Pd3V2S8 (Pbam, #55)
functional: DFT-r2SCAN
Bader partial charge averaged over Pd sites: 0.35 e
Bader partial charge averaged over V sites: 1.58 e
Bader partial charge averaged over S sites: -0.53 e

AuPbSb (P63mc, #186)
functional: r2SCAN+rVV10
free-carrier plasma frequency: 3.45 eV
square root of the mean-square Fermi velocity: 7.43 ×10⁵ m/s
product of resistivity and mean free path: 32.4 ×10⁻¹⁶ Ω m²
lowest plasma frequency ω_p: 3.37 eV
maximum plasma frequency: 3.49 eV
ρ_0λ along the best axis: 31.4 ×10⁻¹⁶ Ω m²

Mg5Rh6Sb (Immm, #71)
functional: DFT-r2SCAN
bare intraband plasma frequency ħω_p: 4.88 eV
lowest principal unscreened plasma frequency: 4.72 eV
lowest plasmon frequency: 17.16 eV
LSPR quality factor −ε′/ε″ (λ = 633 nm): 0.26
solar absorptance of an opaque sample: 40 %
light transmittance τ_v of a 10 nm layer: 29 %

La3Au5 (Fdd2, #43)
functional: DFT-r2SCAN
electronic density of states N(E_F) with SO coupling: 0.65 per eV per atom

SnSb4O12 (I4/mmm, #139)
functional: DFT-r2SCAN
bulk modulus K: 163 GPa

BaAg10Zn2 (Fmmm)
functional: DFT-r2SCAN
number of 5p electrons per barium atom in filled states: 6.0
E_F-referenced center of mass of the occupied Ba 5p partial DOS: -13.80 eV
number of 4d electrons per silver atom in filled states: 9.9
E_F-referenced center of mass of the occupied Ag 4d partial DOS: -4.89 eV
number of 3d electrons per zinc atom in filled states: 10
E_F-referenced center of mass of the occupied Zn 3d partial DOS: -7.63 eV

double perovskite Ba2TmRuO6
functional: DFT-r2SCAN
atomic volume: 14.2 Å^3/atom

Li2CaNiF6 (R3, #146)
functional: r2SCAN+U
net magnetization: 0.20 μB/atom